We ran r2SCAN+rVV10 on Lu-doped rocksalt GaN with 16.7% of the cation sites substituted (stress-free, Ga₄₀Lu₈N₄₈ SQS supercell, one configuration) (remark: not checked against measurements) and found that its lattice parameter a is 4.319 Å.